Calculated properties

Nb4VS4 in C2/m by GGA-PBEsol → net magnetization 0.00 μB/atom
Li3CuF6 in Ia-3 by r2SCAN+U → elastic shear modulus 32 GPa, elastic modulus (E) 81 GPa
ordered In1.5Ga0.5O3 in R3, (0001) surface by r²SCAN → surface energy γ 1.27 J/m^2
PbHgZn5In8Se20 in I-4 by r2SCAN+rVV10 → ΔE_f -0.65 eV per atom
ZnNiF6 in R-3, (01-12) surface by HSE06, as a correction to r2SCAN+rVV10 → HSE06 ionization potential 11.61 eV, EA (HSE06) 7.89 eV
CaTi2O5 in P1 by HSE → ΔE_f -3.22 eV per atom
Na2ZnSiO4 in Pc by DD-r2SCANH with spin-orbit coupling → DD-r²SCANH direct–fundamental gap difference E_g,dir − E_g 0.17 eV
TiSn3Ge4O12 in R-3 by r²SCAN → ΔE_f -1.86 eV per atom
K2NbO3Cl in I4mm by r²SCAN → ΔE_f -2.55 eV per atom
O3-NaCoO2 by r2SCAN+U → elastic shear modulus 107 GPa, elastic modulus (E) 262 GPa
CsW2O6 in Fd-3m, (111) surface by r²SCAN → surface energy γ 0.71 J/m^2
KPb7Mo8O32 in P-4 by r²SCAN → bulk modulus K 63 GPa
CuInI2 in I-42d, (310) surface by r2SCAN+rVV10 (remark: perhaps lowered by a distortion) → surface energy γ 0.18 J/m^2
ThCo2CAs in Cmcm by r²SCAN → net magnetization 0.00 μB/atom
Rh4AgIn5 in P4/m, (310) surface by r2SCAN+rVV10 → surface energy γ 1.29 J/m^2
Fe2Sc3Ga2O10 in R-3m by r²SCAN → V/N 11.2 Å³ per atom